Relaxed structures from a DFT study of Mg on Si's site at the threading edge (a-type) dislocation in SiC (P63mc)

They can include metastable forms and reference structures, such as a clean host or a free molecule. Learned potentials proposed many of the starting structures, and made any amorphous part.

The defect in the perfect supercell (C240MgSi239, charge +2, net moment 2 μB), relaxed in r2SCAN:
480
Lattice="15.3883 -15.992 0 15.3883 15.992 0 0 0 10.0766" pbc="T T T"
Si 13.845 -13.321 0.002
Si 16.929 -13.291 0.014
Si 12.309 -10.655 0.001
Si 7.697 -7.997 -0.001
Si 10.773 -7.992 0
Si 13.849 -7.987 0
Si 20.009 -7.987 0
Si 6.161 -5.335 -0.001
Si 9.236 -5.33 -0.001
Si 12.312 -5.326 -0.001
Si 15.39 -5.324 -0.001
Si 18.468 -5.324 -0.001
Si 21.546 -5.326 -0.001
Si 24.622 -5.33 -0.001
Si 10.776 -2.663 -0.001
Si 13.852 -2.662 -0.001
Si 16.929 -2.661 -0.001
Si 20.007 -2.661 -0.001
Si 23.083 -2.663 -0.001
Si 3.108 -0.016 0.013
Si 9.241 0.001 -0.001
Si 12.315 0.002 -0.001
Si 15.391 0.003 -0.001
Si 18.468 0.003 -0.001
Si 21.543 0.002 -0.001
Si 24.617 0.001 0
Si 30.749 -0.016 0.014
Si 4.625 2.671 0.001
Si 7.701 2.669 0.001
Si 10.776 2.667 0
Si 13.853 2.667 -0.001
Si 16.929 2.667 -0.001
Si 20.006 2.667 -0.001
Si 23.082 2.667 0
Si 26.157 2.669 0.001
Si 6.161 5.336 0.001
Si 9.237 5.333 0
Si 12.314 5.331 0
Si 15.391 5.33 0
Si 18.468 5.33 -0.001
Si 21.545 5.331 0
Si 24.621 5.333 0
Si 7.698 7.999 0
Si 10.774 7.995 0
Si 13.851 7.993 0
Si 16.929 7.993 0
Si 20.007 7.994 0
Si 12.309 10.656 0
Si 15.39 10.655 0.001
Si 18.469 10.655 0
Si 16.929 13.318 0.002
C 13.849 -13.324 1.888
C 16.929 -13.313 1.907
C 12.312 -10.659 1.888
C 15.386 -10.652 1.885
C 18.472 -10.652 1.885
C 7.697 -7.997 1.887
C 10.774 -7.995 1.887
C 13.85 -7.991 1.887
C 16.929 -7.99 1.886
C 20.009 -7.991 1.887
C 6.159 -5.335 1.887
C 9.236 -5.331 1.887
C 12.312 -5.328 1.887
C 15.39 -5.327 1.887
C 18.468 -5.327 1.887
C 21.546 -5.328 1.887
C 24.622 -5.331 1.887
C 4.622 -2.673 1.884
C 7.699 -2.667 1.886
C 10.775 -2.664 1.887
C 13.852 -2.663 1.887
C 16.929 -2.663 1.887
C 20.007 -2.663 1.887
C 23.084 -2.664 1.887
C 26.16 -2.667 1.887
C 3.09 -0.006 1.907
C 6.165 0 1.884
C 9.239 0.001 1.887
C 12.314 0.001 1.887
C 15.391 0.001 1.887
C 18.468 0.001 1.887
C 21.544 0.001 1.887
C 24.62 0.001 1.887
C 27.693 0 1.885
C 4.62 2.667 1.887
C 7.698 2.666 1.888
C 10.774 2.666 1.888
C 13.852 2.666 1.887
C 16.929 2.665 1.887
C 20.007 2.666 1.887
C 23.084 2.666 1.887
C 26.161 2.666 1.888
C 6.158 5.333 1.888
C 9.235 5.331 1.888
C 12.312 5.33 1.888
C 15.39 5.33 1.887
C 18.468 5.33 1.887
C 21.546 5.33 1.887
C 24.623 5.331 1.888
C 7.696 7.997 1.888
C 10.773 7.994 1.887
C 13.851 7.994 1.888
C 16.929 7.994 1.888
C 20.007 7.994 1.888
C 12.311 10.657 1.887
C 15.39 10.658 1.888
C 18.468 10.658 1.888
C 13.848 13.319 1.885
C 16.929 13.323 1.888
C 15.379 15.986 1.907
Si 15.384 -14.211 2.517
Si 13.849 -11.544 2.518
Si 16.929 -11.525 2.512
Si 9.235 -8.883 2.519
Si 12.312 -8.88 2.519
Si 15.389 -8.873 2.517
Si 18.47 -8.873 2.517
Si 21.547 -8.88 2.519
Si 7.699 -6.221 2.519
Si 10.775 -6.217 2.519
Si 13.851 -6.213 2.518
Si 16.929 -6.212 2.518
Si 20.008 -6.213 2.519
Si 23.084 -6.217 2.519
Si 6.164 -3.559 2.517
Si 9.238 -3.554 2.518
Si 12.314 -3.55 2.519
Si 21.545 -3.551 2.519
Si 24.62 -3.554 2.518
Si 15.391 -3.549 2.519
Si 18.468 -3.549 2.519
Si 1.541 -0.896 2.517
Si 4.638 -0.9 2.511
Si 7.704 -0.89 2.517
Si 10.777 -0.887 2.519
Si 13.853 -0.886 2.519
Si 16.929 -0.885 2.519
Si 20.006 -0.886 2.519
Si 23.081 -0.887 2.519
Si 26.154 -0.89 2.517
Si 29.22 -0.9 2.512
Si 3.086 1.781 2.517
Si 6.162 1.778 2.518
Si 9.238 1.778 2.519
Si 12.314 1.779 2.519
Si 15.391 1.779 2.519
Si 18.468 1.779 2.519
Si 21.545 1.779 2.519
Si 24.62 1.778 2.519
Si 27.696 1.778 2.518
Si 4.621 4.448 2.518
Si 7.698 4.445 2.52
Si 10.775 4.443 2.519
Si 13.852 4.443 2.519
Si 16.929 4.443 2.519
Si 20.007 4.443 2.519
Si 23.084 4.443 2.519
Si 26.16 4.445 2.52
Si 9.235 7.108 2.519
Si 12.312 7.107 2.519
Si 15.39 7.106 2.52
Si 18.468 7.106 2.519
Si 21.546 7.107 2.519
Si 10.771 9.771 2.519
Si 13.85 9.77 2.519
Si 16.929 9.769 2.52
Si 20.008 9.77 2.519
Si 12.306 12.432 2.517
Si 15.388 12.433 2.518
Si 18.47 12.433 2.518
C 15.388 -14.214 4.412
C 13.851 -11.547 4.413
C 16.929 -11.522 4.399
C 9.236 -8.885 4.413
C 12.313 -8.882 4.413
C 15.389 -8.875 4.411
C 18.47 -8.875 4.411
C 21.546 -8.882 4.413
C 7.699 -6.221 4.412
C 10.775 -6.218 4.412
C 13.851 -6.214 4.412
C 16.929 -6.214 4.412
C 20.007 -6.214 4.412
C 23.084 -6.218 4.413
C 6.163 -3.56 4.411
C 9.238 -3.555 4.412
C 12.314 -3.552 4.412
C 15.391 -3.551 4.412
C 18.468 -3.551 4.412
C 21.545 -3.552 4.412
C 24.621 -3.555 4.412
C 1.541 -0.893 4.412
C 4.642 -0.903 4.398
C 7.704 -0.891 4.411
C 10.777 -0.888 4.412
C 13.853 -0.887 4.412
C 16.929 -0.887 4.412
C 20.006 -0.887 4.412
C 23.082 -0.888 4.412
C 26.155 -0.891 4.411
C 29.217 -0.903 4.399
C 3.082 1.778 4.412
C 6.159 1.776 4.413
C 9.236 1.777 4.413
C 12.313 1.777 4.413
C 15.39 1.778 4.413
C 18.468 1.778 4.413
C 21.545 1.777 4.413
C 24.622 1.777 4.413
C 27.7 1.776 4.414
C 4.619 4.445 4.413
C 7.696 4.443 4.413
C 10.774 4.442 4.413
C 13.851 4.442 4.413
C 16.929 4.442 4.413
C 20.007 4.442 4.413
C 23.085 4.442 4.413
C 26.162 4.443 4.413
C 9.234 7.107 4.413
C 12.312 7.106 4.413
C 15.39 7.106 4.413
C 18.468 7.106 4.413
C 21.547 7.106 4.413
C 10.771 9.77 4.412
C 13.851 9.77 4.413
C 16.929 9.77 4.413
C 20.008 9.77 4.413
C 12.307 12.432 4.411
C 15.389 12.435 4.414
C 18.469 12.435 4.413
Si 13.846 -13.323 5.037
Si 16.929 -13.31 5.005
Si 12.31 -10.658 5.037
Si 15.384 -10.649 5.034
Si 18.474 -10.649 5.034
Si 7.697 -7.999 5.037
Si 10.773 -7.995 5.037
Si 13.848 -7.989 5.036
Si 16.929 -7.989 5.036
Si 20.01 -7.989 5.036
Si 6.161 -5.338 5.037
Si 9.237 -5.332 5.037
Si 12.312 -5.328 5.037
Si 15.39 -5.327 5.037
Si 18.468 -5.327 5.037
Si 21.546 -5.328 5.037
Si 24.622 -5.333 5.037
Si 4.625 -2.678 5.034
Si 7.701 -2.669 5.036
Si 10.776 -2.665 5.037
Si 13.852 -2.664 5.037
Si 16.929 -2.663 5.037
Si 20.006 -2.664 5.037
Si 23.082 -2.665 5.037
Si 26.157 -2.669 5.037
Si 3.094 -0.009 5.004
Si 6.17 -0.001 5.034
Si 9.242 0 5.037
Si 12.315 0 5.037
Si 15.391 0 5.037
Si 18.468 0 5.037
Si 21.543 0 5.037
Si 24.617 0 5.037
Si 27.688 -0.001 5.035
Si 4.624 2.669 5.037
Si 7.7 2.667 5.037
Si 10.776 2.665 5.038
Si 13.852 2.664 5.038
Si 16.929 2.664 5.038
Si 20.006 2.664 5.038
Si 23.083 2.665 5.038
Si 26.158 2.666 5.037
Si 6.16 5.334 5.037
Si 9.236 5.331 5.038
Si 12.313 5.329 5.038
Si 15.39 5.328 5.038
Si 18.468 5.328 5.038
Si 21.546 5.329 5.038
Si 24.622 5.331 5.038
Si 7.697 7.997 5.037
Si 10.773 7.993 5.038
Si 13.851 7.991 5.038
Si 16.929 7.991 5.038
Si 20.008 7.992 5.038
Si 12.309 10.654 5.037
Si 15.389 10.654 5.038
Si 18.469 10.654 5.037
Si 13.845 13.314 5.035
Si 16.929 13.318 5.037
Si 15.377 15.983 5.005
C 13.845 -13.322 6.928
C 16.929 -13.106 6.852
C 12.309 -10.657 6.926
C 15.38 -10.629 6.922
C 18.479 -10.63 6.923
C 7.697 -7.998 6.925
C 10.773 -7.994 6.925
C 13.848 -7.985 6.924
C 16.929 -7.986 6.924
C 20.01 -7.985 6.924
C 6.163 -5.339 6.924
C 9.237 -5.331 6.925
C 12.312 -5.326 6.925
C 15.39 -5.325 6.925
C 18.468 -5.325 6.925
C 21.546 -5.326 6.925
C 24.622 -5.331 6.925
C 4.639 -2.691 6.922
C 7.702 -2.669 6.924
C 10.776 -2.664 6.925
C 13.852 -2.663 6.925
C 16.929 -2.662 6.925
C 20.006 -2.663 6.925
C 23.082 -2.664 6.925
C 26.156 -2.669 6.925
C 3.269 -0.11 6.851
C 30.588 -0.111 6.851
C 6.188 -0.005 6.922
C 9.244 0 6.924
C 12.316 0.001 6.925
C 15.391 0.002 6.925
C 18.468 0.002 6.925
C 21.543 0.001 6.925
C 24.614 -0.001 6.925
C 27.67 -0.005 6.923
C 4.625 2.67 6.927
C 7.701 2.668 6.926
C 10.776 2.666 6.926
C 13.852 2.666 6.926
C 16.929 2.666 6.926
C 20.006 2.666 6.926
C 23.083 2.666 6.926
C 26.157 2.668 6.926
C 6.161 5.335 6.926
C 9.237 5.332 6.926
C 12.313 5.33 6.926
C 15.39 5.329 6.926
C 18.468 5.329 6.926
C 21.545 5.33 6.926
C 24.622 5.332 6.926
C 7.697 7.998 6.926
C 10.773 7.994 6.926
C 13.851 7.993 6.926
C 16.929 7.992 6.926
C 20.007 7.993 6.926
C 12.307 10.653 6.925
C 15.39 10.654 6.926
C 18.469 10.654 6.926
C 13.832 13.302 6.923
C 16.929 13.317 6.928
Mg 1.541 0.889 7.548
Si 12.302 -12.431 7.559
Si 15.366 -12.408 7.563
Si 18.492 -12.408 7.563
Si 10.769 -9.77 7.558
Si 13.837 -9.756 7.56
Si 16.929 -9.759 7.558
Si 20.021 -9.756 7.56
Si 9.235 -7.108 7.558
Si 12.308 -7.101 7.558
Si 15.389 -7.1 7.557
Si 18.47 -7.1 7.557
Si 21.55 -7.101 7.558
Si 4.624 -4.464 7.56
Si 7.699 -4.447 7.558
Si 10.774 -4.441 7.557
Si 13.851 -4.439 7.557
Si 16.929 -4.439 7.557
Si 20.007 -4.439 7.557
Si 23.084 -4.441 7.558
Si 26.159 -4.447 7.558
Si 3.093 -1.814 7.563
Si 6.168 -1.783 7.558
Si 9.24 -1.778 7.557
Si 12.315 -1.776 7.557
Si 15.391 -1.776 7.557
Si 18.468 -1.776 7.557
Si 21.544 -1.776 7.557
Si 24.618 -1.778 7.558
Si 27.691 -1.784 7.558
Si 4.656 0.895 7.563
Si 7.717 0.894 7.56
Si 10.781 0.89 7.558
Si 13.854 0.889 7.558
Si 16.929 0.888 7.558
Si 20.005 0.889 7.558
Si 23.078 0.89 7.558
Si 26.142 0.893 7.56
Si 29.202 0.895 7.563
Si 6.168 3.56 7.559
Si 9.24 3.556 7.558
Si 12.315 3.553 7.558
Si 15.391 3.552 7.558
Si 18.468 3.552 7.558
Si 21.544 3.553 7.558
Si 24.618 3.556 7.558
Si 7.701 6.222 7.558
Si 10.775 6.217 7.558
Si 13.852 6.215 7.558
Si 16.929 6.215 7.558
Si 20.007 6.215 7.558
Si 23.083 6.217 7.558
Si 9.236 8.884 7.558
Si 12.311 8.876 7.558
Si 15.39 8.876 7.558
Si 18.468 8.876 7.558
Si 21.547 8.876 7.558
Si 13.846 11.528 7.56
Si 16.929 11.535 7.559
Si 15.378 14.178 7.564
C 12.31 -12.435 9.452
C 15.386 -12.429 9.453
C 18.472 -12.429 9.453
C 10.772 -9.77 9.452
C 13.847 -9.765 9.451
C 16.929 -9.767 9.451
C 20.012 -9.765 9.451
C 9.235 -7.107 9.451
C 12.311 -7.103 9.451
C 15.39 -7.103 9.451
C 18.469 -7.103 9.451
C 21.548 -7.103 9.451
C 4.62 -4.45 9.451
C 7.697 -4.443 9.451
C 10.773 -4.44 9.451
C 13.851 -4.439 9.451
C 16.929 -4.439 9.451
C 20.008 -4.439 9.451
C 23.085 -4.44 9.451
C 26.162 -4.443 9.451
C 3.083 -1.785 9.453
C 6.16 -1.778 9.45
C 9.236 -1.776 9.451
C 12.313 -1.775 9.451
C 15.39 -1.775 9.451
C 18.468 -1.775 9.451
C 21.545 -1.775 9.451
C 24.622 -1.776 9.451
C 27.699 -1.778 9.451
C 4.627 0.89 9.453
C 7.703 0.891 9.451
C 10.777 0.89 9.451
C 13.853 0.889 9.451
C 16.929 0.889 9.451
C 20.006 0.889 9.451
C 23.082 0.89 9.451
C 26.156 0.891 9.451
C 29.231 0.89 9.453
C 6.16 3.557 9.452
C 9.237 3.555 9.452
C 12.313 3.554 9.451
C 15.391 3.553 9.451
C 18.468 3.553 9.451
C 21.545 3.554 9.451
C 24.622 3.555 9.452
C 7.698 6.221 9.452
C 10.774 6.219 9.451
C 13.852 6.218 9.452
C 16.929 6.217 9.452
C 20.007 6.218 9.451
C 23.084 6.219 9.451
C 9.236 8.885 9.451
C 12.312 8.881 9.451
C 15.391 8.881 9.452
C 18.468 8.881 9.452
C 21.546 8.881 9.451
C 13.85 11.542 9.451
C 16.929 11.545 9.453
C 15.387 14.207 9.454
C 1.54 0.89 9.673
Si 15.386 -10.646 10.075
Si 18.472 -10.646 10.075
Si 16.929 -7.986 10.075
Si 4.627 -2.675 10.074
Si 7.701 -2.667 10.075
Si 26.158 -2.667 10.075
Si 6.17 -0.001 10.074
Si 27.688 -0.001 10.075
Si 13.843 13.317 10.075
